Simulation summary

When AuSbO2 in P21/m is calculated with AM05, the hole mass (harmonic mean over directions) is 1.382 m_e and the highest zone-centre vibration of the computed cell is 602.2 cm⁻¹.
When monoclinic RbTlCuAuI4 in C2, no. 5 is calculated with r2SCAN+D3(BJ), the hole mass (harmonic mean over directions) is 1.759 m_e.
When GaBAsSb in I212121 is calculated with LDA, the hole mass (harmonic mean over directions) is 0.151 m_e.
We ran HSE06+D3(BJ) on monoclinic LuSc3C2Cl4 in Pm, no. 6 and found that its hole mass (harmonic mean over directions) is 0.921 m_e, its shear modulus (Hill average) is 33.91 GPa, its Young's modulus (Hill average) is 84.24 GPa, its highest zone-centre vibration of the computed cell is 621.5 cm⁻¹, its energy of mixing from Lu2CCl2 and Sc2CCl2 in the R-3m structure is 8.852 meV/atom and its Poisson's ratio (Hill average) is 0.242.
When MgCdSn2P4 in I-4 is calculated with PBEsol, the hole mass (harmonic mean over directions) is 0.201 m_e, the shear modulus (Hill average) is 27.72 GPa, the Young's modulus (Hill average) is 72.47 GPa, the highest zone-centre vibration of the computed cell is 359.9 cm⁻¹, the energy of mixing from CdSnP2 and MgSnP2 in the I-42d structure is -0.549 meV/atom and the Poisson's ratio (Hill average) is 0.307.
When rhombohedral CaCsSCl in R3m, no. 160 is calculated with rVV10 (remark: doubtful), the hole mass (harmonic mean over directions) is 1.657 m_e.
When Li3TaS4 in P-43m is calculated with rMGGAC, the hole mass (harmonic mean over directions) is 2.186 m_e.
We ran BLYP on rock-salt BaTe in Fm-3m (at 0.5 GPa) and found that its hole mass (harmonic mean over directions) is 0.375 m_e.
When monoclinic MgCd2ZnTe4 in Cm, no. 8 is calculated with SCAN, the hole mass (harmonic mean over directions) is 0.328 m_e.
When tetragonal KLi2BiS4 in I-42m, no. 121 is calculated with r²SCAN, the hole mass (harmonic mean over directions) is 3.170 m_e.
We ran TPSS on tetragonal Mg4P2O in I4/mmm, no. 139 (remark: doubtful) and found that its hole mass (harmonic mean over directions) is 0.559 m_e.
When Cs2TeBr4I2 in I4/mmm is calculated with LDA, the hole mass (harmonic mean over directions) is 0.940 m_e.